tetragonal intermetallic RhPd₂Cu₅ in I4/mmm, (100) surface, 9.5 Å film by DFT-r2SCAN -> mean nearest-neighbour (NN) spacing 2.519 Å, geometric slab thickness excluding atomic radii 7.819 Å, minimum distance between any two atoms 2.452 Å
V3Ag2SbS6 in P-62m, neutral Sb-on-Ag antisite, 36-atom cell, from the pure elements by optB88-vdW (remark: doubtful: it includes the strain energy of another functional's geometry) -> formation energy E_f -0.34 eV
rhombohedral ordered Sc₀.₄In₀.₆N in R3m, (11-20) surface, 7.0 Å film by HISS -> calculated Eg^dir 2.363 eV
Pd3PtP2Te6 in P-3m1 by DFT-HSE06 (remark: doubtful: it includes the strain energy of another functional's geometry) -> ΔHf -0.28 eV/atom
rhombohedral molybdenum nitride Mo₃N₂ in R-3c, (10-11) surface, 6.2 Å film by r2SCAN+SOC -> D(E) averaged from about 0.2 eV below to about 0.2 eV above EF 0.602 states/eV per atom
rhombohedral intermetallic Co₃Ga₂Al₂ in R-3m, (0001) surface, 12.8 Å film by DFT-HSE06 (remark: doubtful: it includes the strain energy of another functional's geometry) -> specific surface energy 1.56 J/m^2
hexagonal intermetallic Mg₂RuSn in P6₃/mmc by DFT-PBEsol -> C33 128.5 GPa, C44 31.83 GPa, VRH Poisson's ratio 0.314, vL (polycrystal) 4.958 km s⁻¹, isotropic aggregate VS 2.581 km s⁻¹, elastic-constant Debye temperature TD 321.9 K
scheelite lithium lutetium fluoride by DFT-PBEsol -> me* 0.55 mₑ
tetragonal intermetallic MnAgAl₂ in P4/mmm, (110) surface, 5.9 Å film by MS-B86bl (remark: doubtful: it includes the strain energy of another functional's geometry) -> specific surface energy 1.41 J/m^2
orthorhombic Ag₂CdSiS₂Se₂ in Fmm2, (110) surface, 8.5 Å film by DFT-HSE06 -> calculated Eg^dir 1.168 eV
NbMo in P4/nmm by DFT-PBEsol -> bulk modulus B 231 GPa
monoclinic intermetallic SrZn₃ in C2/m, (100) surface, 6.1 Å film by DFT-HSE06 -> calculated electronic band gap 0.00 eV
tetragonal intermetallic Pd₅Zn₂Al in I4/mmm, (100) surface, 10.0 Å film by DFT-HSE06 (remark: doubtful: it includes the strain energy of another functional's geometry) -> specific surface energy 1.39 J/m^2
monoclinic lanthanum rhodium antimonide LaRhSb₂ in C2/m, neutral La-site vacancy (V_{La}), 32-atom cell by DFT-PBEsol -> D(E) averaged from about 0.4 eV below to about 0.4 eV above EF 0.679 states/eV per atom
Mg2Zr2Zn in I4/mmm by DFT-HSE06 -> bulk modulus B 69 GPa
cubic intermetallic HfIr₂Zn in Fm-3m, (110) surface, 11.0 Å film by DFT-HSE06 (remark: doubtful: it includes the strain energy of another functional's geometry) -> specific surface energy 2.43 J/m^2